{"formula": "Au6AgIn3", "sg": "P21/m", "case": "(010) surface plane, 4.6 Å film", "xc": "TM", "remark": "doubtful: it includes the strain energy of another functional's geometry", "E_surf [J/m2]": 0.99}
{"formula": "TlAlPo2", "sg": "I4/mcm", "case": "(101) surface plane, 10.7 Å film", "xc": "r²SCAN", "E_surf [J/m2]": 0.33}
{"formula": "HfTiMoNi", "sg": "P4mm", "case": "(110) surface plane, 11.2 Å film", "xc": "r²SCAN", "E_surf [J/m2]": 2.22}
{"formula": "TaCo4Al3", "sg": "I4/mmm", "case": "(100) surface, 8.2 Å film", "xc": "EAM (force field)", "E_surf [J/m2]": 1.37}
{"formula": "BaHfAu2Ga2", "sg": "P-6m2", "case": "(11-20) surface plane, 4.4 Å film", "xc": "r²SCAN", "E_surf [J/m2]": 1.16}
{"formula": "AcLaS4", "sg": "Cm", "case": "(010) surface, 7.7 Å film", "xc": "SCAN", "remark": "doubtful: it includes the strain energy of another functional's geometry", "E_surf [J/m2]": 0.66}
{"formula": "lithium cadmium borate", "sg": "P-1", "case": "(110) surface plane, 4.4 Å film", "xc": "SevenNet-0 (machine-learned potential)", "E_surf [J/m2]": 0.65}
{"formula": "NbMoN", "sg": "P4/nmm", "case": "(100) surface plane, 10.8 Å film", "xc": "PET-OMat-S (machine-learned potential)", "E_surf [J/m2]": 2.60}
{"formula": "CuAlSTe", "sg": "Cc", "case": "(010) surface, 7.9 Å film", "xc": "HSE", "E_surf [J/m2]": 0.41}
{"formula": "RhPt2Al3", "sg": "P4/mmm", "case": "(110) surface plane, 4.1 Å film", "xc": "HSE", "remark": "doubtful: it includes the strain energy of another functional's geometry", "E_surf [J/m2]": 1.73}
{"formula": "Ba3Au4Cu2", "sg": "C2/m", "case": "(010) surface, 9.2 Å film", "xc": "HSE", "remark": "doubtful: it includes the strain energy of another functional's geometry", "E_surf [J/m2]": 0.63}
{"formula": "Au3Ag2", "sg": "I4/mmm", "case": "(110) surface plane, 6.1 Å film", "xc": "r²SCAN", "E_surf [J/m2]": 1.06}